Calculated properties

| formula | symmetry | method | result |
|---|---|---|---|
| Br2 Ca1 Eu1 H2 | #99 | r2SCAN | distance to the next valence band of its spin 0.00 eV |
| Br3 H4 Mn1 N1 | #173 | r2SCAN+U+rVV10 | distance to the next valence band of its spin 0.00 eV |
| C2 Mn1 Na2 O6 | #148 | r2SCAN+U | distance to the next valence band of its spin 0.07 eV |
| Cs1 F4 Nb1 Ni1 O2 | #5 | r2SCAN+U | distance to the next valence band of its spin 0.00 eV |
| Ba1 Np1 O6 Pd1 | #163 | r2SCAN | distance to the next valence band of its spin 0.00 eV; distance to the valence top of the other spin 0.11 eV |
| Ag1 Cl6 Fe1 K2 | #14 | r2SCAN+U+rVV10 | distance to the next valence band of its spin 0.31 eV |
| Li2 Ni3 O6 | #2 | r2SCAN+U | distance to the next valence band of its spin 0.17 eV |
| F6 Hg1 Rb2 | #225 | r2SCAN | distance to the next valence band of its spin 0.02 eV |